Calculated properties

We ran DFT-LDA on PtBa3O4 [No. 139] (+1% (001) biaxial strain) (remark: without LO-TO splitting) and found that its highest phonon wavenumber at q = 0 (without LO–TO splitting) is 625 cm^-1.

When B2 CoGa [Pm-3m] (+2.25% shear strain between [001] and [110]) is calculated with AM05 (remark: without LO-TO splitting), the highest phonon wavenumber at q = 0 (without LO–TO splitting) is 264 cm^-1.